Calculated properties

## monoclinic Ti4Ta2Al3N3 (No. 15)
r²SCAN results
distance between the nearest titanium and nitrogen atoms: 2.08 Å
distance between the nearest tantalum and nitrogen atoms: 2.12 Å
distance between the nearest tantalum and aluminum atoms: 2.82 Å

## C4H20I8N2O4Sb2 (P21/c)
r2SCAN shifted to the HSE06 gap with spin–orbit coupling results
long-wavelength index of refraction: 2.29
clamped-ion dielectric permittivity ε(∞): 5.22
589 nm refractive index: 2.62
birefringence in the long-wavelength limit: 0.036
refractive-index anisotropy at 589 nm: 0.052
threshold energy for direct absorption of 1 per micrometer: 2.35 eV

## trigonal CdFe2I2Br6 (No. 147)
HSE06 results
largest unsigned sphere-projected magnetic moment among iron sites: 3.88 μ_B
largest unsigned sphere-projected magnetic moment among iodine sites: 0.18 μ_B
largest unsigned sphere-projected magnetic moment among bromine sites: 0.10 μ_B

## monoclinic TaIrTe4 (No. 8)
r2SCAN+rVV10 results
remark: metallic, and in good metals electrons carry most of the heat
bulk modulus divided by modulus of rigidity: 2.04
P-wave velocity VP: 2.66 km s⁻¹
S-wave velocity VS: 1.45 km s⁻¹
average sound speed v_avg: 1.61 km s⁻¹
Debye temperature: 160 K
κph,min: 0.34 W m-1 K-1

## V12Cr (R-3m)
r²SCAN results
mean net atomic charge of V from Bader analysis: 0.08 e
mean net atomic charge of Cr from Bader analysis: -0.93 e

## orthorhombic Ca2GaSbSe5 (No. 36)
r2SCAN+rVV10 results
DOS effective mass md* of the conduction band: 0.28 m_e
effective density of states in the conduction band at 300 K: 3.7e+18 cm^-3
energy distance from the lowest conduction band to the next: 0.45 eV
effective mass of holes: 0.49 m_e
density-of-states mass md* for holes: 0.75 m_e
effective DOS Nv (T = 300 K): 1.6e+19 cm^-3

## cubic ScIrCuSn (No. 216)
r²SCAN results
DOS(EF): 0.48 per eV per atom

## rhombohedral Y3Cu2Zn7 (No. 166)
r²SCAN results
ρλ figure of merit along the worst transport axis: 15.5 ×10⁻¹⁶ Ω m²